nitrided SiO2 layer on (001)-oriented Si, Si atom (bonded to 3 O at 1.61 to 1.63 Å and 1 N at 1.72 Å; 0.9 Å into the amorphous SiO2 from the interface) in a stack by HSE06 ΔSCF (remark: atoms' shifts narrowly missed their lab check; one small model of the interface; the frozen core made Si's shifts 12% too large in test molecules; includes this model's interface dipole) => Si 2p core-level shift with respect to the mean binding energy in the silicon interior 3.49 eV
diamond cubic Si [Fd-3m], Y at an interstitial site, charge +3, atom: Si with 4 Si at 2.31 to 2.52 Å and 1 Y at 2.61 Å, 2.6 Å from the defect by PBEsol ΔSCF on r2SCAN geometries (remark: such values missed their lab check; one k-point can split like atoms by about 0.3 eV; the frozen core may make Si's shifts 10 to 20% too large) => Si 2p core-level shift relative to the perfect crystal 1.32 eV
SiO2/4H-SiC (polar faces, model 2), Si atom (bonded to 1 F at 1.59 Å and 3 C at 1.86 to 1.87 Å; bonded to the added F; 0.8 Å into the 4H-SiC from the interface at the Si face (0001) of 4H-SiC) at a Si dangling bond (backed by three C) with added F (charge 0; 0.1 Å into the 4H-SiC from the interface at the Si face (0001) of 4H-SiC) in a stack by r2SCAN ΔSCF on HSE06 geometries (remark: atoms' shifts narrowly missed their lab check; one small model of the interface; the frozen core made Si's shifts 12% too large in test molecules) => Si 2p binding energy minus its average over interior sites of the 4H-SiC without the defect 0.73 eV